Q: What does r²SCAN give for GeSc2S2Te2 (R3m, No. 160) (at the lattice parameters of GeAs2S2Te2)?
A: The density of states within about 0.2 eV of the Fermi level is 0.582 states/eV per atom.

Q: What does GGA-PBE give for Ni4InGe (P-6m2, No. 187)?
A: The density of states within about 0.2 eV of the Fermi level is 0.624 states/eV per atom.